First-principles data

Compound  Space group  Theory  Result  experiment
K$_{2}$LiIrH$_{6}$  P$\bar{3}$m1  r2SCAN shifted to the HSE06 gap + SOC  n(0) 1.74; electronic part of the relative permittivity (ε$_{el}$) 3.04; real refractive index (589 nm) 1.78; birefringence in the long-wavelength limit 0.046; refractive-index anisotropy at 589 nm 0.053; Abbe value 29  -
CaLaPTe  R3m  r2SCAN+rVV10 shifted to the HSE06 gap  n(0) 2.86; electronic part of the relative permittivity (ε$_{el}$) 8.18; real refractive index (589 nm) 3.70; birefringence in the long-wavelength limit 0.076; refractive-index anisotropy at 589 nm 0.283; direct optical absorption onset E$_{onset}$ at 1 μm⁻¹ 2.05 eV  -
Pb2PtNpO6  C2/m  r2SCAN shifted to the HSE06 gap  n(0) 2.61; electronic part of the relative permittivity (ε$_{el}$) 6.83; real refractive index (589 nm) 2.84; birefringence in the long-wavelength limit 0.080; refractive-index anisotropy at 589 nm 0.141; direct optical absorption onset E$_{onset}$ at 1 μm⁻¹ 2.48 eV  -
Cs$_{3}$Cu$_{2}$Br$_{5}$  Pnma  r2SCAN+rVV10 shifted to the HSE06 gap  n(0) 1.77; electronic part of the relative permittivity (ε$_{el}$) 3.13; real refractive index (589 nm) 1.80; birefringence in the long-wavelength limit 0.028; refractive-index anisotropy at 589 nm 0.031; Abbe value 32  -
CsNa3I4  Cmmm  r2SCAN shifted to the HSE06 gap + SOC  n(0) 1.81; electronic part of the relative permittivity (ε$_{el}$) 3.28; real refractive index (589 nm) 1.86; birefringence in the long-wavelength limit 0.011; refractive-index anisotropy at 589 nm 0.012; Abbe value 23  -
Cu$_{2}$CrS$_{4}$  I$\bar{4}$2m  r2SCAN+rVV10 shifted to the HSE06 gap  n(0) 3.08; electronic part of the relative permittivity (ε$_{el}$) 9.49; real refractive index (589 nm) 3.62; birefringence in the long-wavelength limit 0.341; refractive-index anisotropy at 589 nm 0.438; direct optical absorption onset E$_{onset}$ at 1 μm⁻¹ 1.54 eV  -
Li6Sr3Nb2O11  Pmma  r2SCAN shifted to the HSE06 gap  n(0) 1.90; electronic part of the relative permittivity (ε$_{el}$) 3.60; real refractive index (589 nm) 1.93; birefringence in the long-wavelength limit 0.030; refractive-index anisotropy at 589 nm 0.033; Abbe value 36  -
chalcopyrite GaAlAs2  I-42d  r2SCAN shifted to the HSE06 gap  n(0) 3.05; electronic part of the relative permittivity (ε$_{el}$) 9.28; real refractive index (589 nm) 3.50; birefringence in the long-wavelength limit 0.004; refractive-index anisotropy at 589 nm 0.006; direct optical absorption onset E$_{onset}$ at 1 μm⁻¹ 2.13 eV  -
Zn$_{2}$Ta$_{2}$O$_{7}$  C2/c  r2SCAN shifted to the HSE06 gap  n(0) 1.92; electronic part of the relative permittivity (ε$_{el}$) 3.68; real refractive index (589 nm) 1.95; birefringence in the long-wavelength limit 0.067; refractive-index anisotropy at 589 nm 0.070; Abbe value 39  -
K(NH3)2NH2  C2221  r2SCAN+rVV10 shifted to the HSE06 gap  n(0) 1.57; electronic part of the relative permittivity (ε$_{el}$) 2.46; real refractive index (589 nm) 1.59; birefringence in the long-wavelength limit 0.071; refractive-index anisotropy at 589 nm 0.088; Abbe value 37  -
kesterite Ag2ZnGeS4  I-4, tetragonal  r2SCAN shifted to the HSE06 gap  n(0) 2.47; electronic part of the relative permittivity (ε$_{el}$) 6.10; real refractive index (589 nm) 2.69; birefringence in the long-wavelength limit 0.049; refractive-index anisotropy at 589 nm 0.005; direct optical absorption onset E$_{onset}$ at 1 μm⁻¹ 2.28 eV  -
lead chlorapatite (Pb$_{5}$(PO$_{4}$)$_{3}$Cl)  -  r2SCAN shifted to the HSE06 gap + SOC  n(0) 2.04; electronic part of the relative permittivity (ε$_{el}$) 4.16; real refractive index (589 nm) 2.10; birefringence in the long-wavelength limit 0.005; refractive-index anisotropy at 589 nm 0.005; Abbe value 26  refractive index 2.05 (pyromorphite, single crystal, at 589 nm), size of the birefringence 0.012 (pyromorphite, at 589 nm)
Rb$_{2}$LiMnH$_{6}$  P$\bar{3}$m1  r2SCAN shifted to the HSE06 gap  n(0) 1.66; electronic part of the relative permittivity (ε$_{el}$) 2.77; real refractive index (589 nm) 1.69; birefringence in the long-wavelength limit 0.030; refractive-index anisotropy at 589 nm 0.032; Abbe value 27  -
Na$_{2}$SnH$_{2}$F$_{8}$  C2/m  r2SCAN shifted to the HSE06 gap  n(0) 1.39; electronic part of the relative permittivity (ε$_{el}$) 1.92; real refractive index (589 nm) 1.39; birefringence in the long-wavelength limit 0.026; refractive-index anisotropy at 589 nm 0.026; Abbe value 96  -
copper germanate  C2/m  r2SCAN+rVV10 shifted to the HSE06 gap  n(0) 1.91; electronic part of the relative permittivity (ε$_{el}$) 3.64; real refractive index (589 nm) 1.95; birefringence in the long-wavelength limit 0.184; refractive-index anisotropy at 589 nm 0.212; Abbe value 31  CuGeO3 (Pmma): electronic permittivity 3.5 (along x, axis labelled x in source)
Na$_{2}$CeSbSe$_{4}$  P2/m  r2SCAN+rVV10 shifted to the HSE06 gap  n(0) 2.60; electronic part of the relative permittivity (ε$_{el}$) 6.74; real refractive index (589 nm) 2.81; birefringence in the long-wavelength limit 0.224; refractive-index anisotropy at 589 nm 0.330; direct optical absorption onset E$_{onset}$ at 1 μm⁻¹ 2.32 eV  -
iron thiogallate  I$\bar{4}$  r2SCAN shifted to the HSE06 gap  n(0) 2.21; electronic part of the relative permittivity (ε$_{el}$) 4.90; real refractive index (589 nm) 2.29; birefringence in the long-wavelength limit 0.025; refractive-index anisotropy at 589 nm 0.029; Abbe value 21  -
RbHgGa2I8  P-3  r2SCAN+rVV10 shifted to the HSE06 gap  n(0) 2.51; electronic part of the relative permittivity (ε$_{el}$) 6.29; real refractive index (589 nm) 2.66; birefringence in the long-wavelength limit 0.624; refractive-index anisotropy at 589 nm 0.278; direct optical absorption onset E$_{onset}$ at 1 μm⁻¹ 0.72 eV  -
MgCrV(PO$_{4}$)$_{2}$F$_{2}$  P$\bar{1}$  r2SCAN+U shifted to the HSE06 gap  n(0) 1.71; electronic part of the relative permittivity (ε$_{el}$) 2.92; real refractive index (589 nm) 1.74; birefringence in the long-wavelength limit 0.128; refractive-index anisotropy at 589 nm 0.136; Abbe value 32  -
Cs$_{2}$TiSe$_{4}$  C2/m  r2SCAN+rVV10 shifted to the HSE06 gap  n(0) 2.22; electronic part of the relative permittivity (ε$_{el}$) 4.94; real refractive index (589 nm) 2.44; birefringence in the long-wavelength limit 0.371; refractive-index anisotropy at 589 nm 0.533; direct optical absorption onset E$_{onset}$ at 1 μm⁻¹ 2.66 eV  -
Er2 Pb1 S4  Pnma  r2SCAN shifted to the HSE06 gap  n(0) 2.62; electronic part of the relative permittivity (ε$_{el}$) 6.87; real refractive index (589 nm) 2.80; birefringence in the long-wavelength limit 0.024; refractive-index anisotropy at 589 nm 0.022; Abbe value 12  -
BiInTe  Pnma  r2SCAN shifted to the HSE06 gap + SOC  n(0) 4.22; electronic part of the relative permittivity (ε$_{el}$) 17.9; real refractive index (589 nm) 4.35; birefringence in the long-wavelength limit 0.932; refractive-index anisotropy at 589 nm 1.183; direct optical absorption onset E$_{onset}$ at 1 μm⁻¹ 0.47 eV  -
Na4Ni(P2O7)F2  Imma  r2SCAN+U shifted to the HSE06 gap  n(0) 1.51; electronic part of the relative permittivity (ε$_{el}$) 2.27; real refractive index (589 nm) 1.52; birefringence in the long-wavelength limit 0.009; refractive-index anisotropy at 589 nm 0.009; Abbe value 70  -
Tl$_{2}$Bi$_{2}$SnS$_{6}$  P$\bar{3}$1m  r2SCAN+rVV10 shifted to the HSE06 gap  n(0) 3.05; electronic part of the relative permittivity (ε$_{el}$) 9.33; real refractive index (589 nm) 3.52; birefringence in the long-wavelength limit 0.026; refractive-index anisotropy at 589 nm 0.212; direct optical absorption onset E$_{onset}$ at 1 μm⁻¹ 1.68 eV  -
ordered Rb$_{0.5}$K$_{0.5}$PtO$_{2}$  Amm2  r2SCAN shifted to the HSE06 gap  n(0) 2.89; electronic part of the relative permittivity (ε$_{el}$) 8.34; birefringence in the long-wavelength limit 2.567; refractive-index anisotropy at 589 nm 2.008; direct optical absorption onset E$_{onset}$ at 1 μm⁻¹ 1.35 eV; calculated onset–gap separation (E$_{onset}$ − E$_{gap}$) 0.01 eV  -
Ba2HgTe2F2  P-4m2  r2SCAN+rVV10 shifted to the HSE06 gap  n(0) 2.46; electronic part of the relative permittivity (ε$_{el}$) 6.07; real refractive index (589 nm) 2.79; birefringence in the long-wavelength limit 0.100; refractive-index anisotropy at 589 nm 0.223; direct optical absorption onset E$_{onset}$ at 1 μm⁻¹ 1.98 eV  -
Rb$_{2}$Cd$_{2}$TeO$_{6}$  C2/m  r2SCAN shifted to the HSE06 gap  n(0) 1.80; electronic part of the relative permittivity (ε$_{el}$) 3.24; real refractive index (589 nm) 1.83; birefringence in the long-wavelength limit 0.063; refractive-index anisotropy at 589 nm 0.070; Abbe value 33  -
Li$_{4}$Mn$_{3}$Fe(BO$_{3}$)$_{4}$  P1  r2SCAN+U shifted to the HSE06 gap  n(0) 1.73; electronic part of the relative permittivity (ε$_{el}$) 3.01; real refractive index (589 nm) 1.76; birefringence in the long-wavelength limit 0.043; refractive-index anisotropy at 589 nm 0.044; Abbe value 45  -
CaZn$_{2}$N$_{2}$  P$\bar{3}$m1  r2SCAN shifted to the HSE06 gap  n(0) 2.49; electronic part of the relative permittivity (ε$_{el}$) 6.22; real refractive index (589 nm) 2.77; birefringence in the long-wavelength limit 0.070; refractive-index anisotropy at 589 nm 0.162; direct optical absorption onset E$_{onset}$ at 1 μm⁻¹ 1.93 eV  -
Rb$_{3}$CoRh$_{2}$Se$_{6}$  C2/m  r2SCAN shifted to the HSE06 gap  n(0) 3.06; electronic part of the relative permittivity (ε$_{el}$) 9.38; real refractive index (589 nm) 4.30; birefringence in the long-wavelength limit 0.641; refractive-index anisotropy at 589 nm 1.769; direct optical absorption onset E$_{onset}$ at 1 μm⁻¹ 1.88 eV  -
K$_{2}$TlCdCl$_{5}$  Immm  r2SCAN shifted to the HSE06 gap + SOC  n(0) 1.73; electronic part of the relative permittivity (ε$_{el}$) 3.00; real refractive index (589 nm) 1.77; birefringence in the long-wavelength limit 0.029; refractive-index anisotropy at 589 nm 0.034; Abbe value 31  -
KPuI6  R-3  r2SCAN+rVV10 shifted to the HSE06 gap  n(0) 2.88; electronic part of the relative permittivity (ε$_{el}$) 8.28; real refractive index (589 nm) 1.78; birefringence in the long-wavelength limit 0.085; refractive-index anisotropy at 589 nm 0.287; direct optical absorption onset E$_{onset}$ at 1 μm⁻¹ 0.62 eV  -